Simulation summary

crystal, space group, functional, calculated widest band gap in the vicinity of the Fermi level [eV], calculated highest occupied to lowest unoccupied eigenvalue gap [eV]
Pb1 S4 Tl2 Zr1, C2/c, HSE06, 1.510, 1.510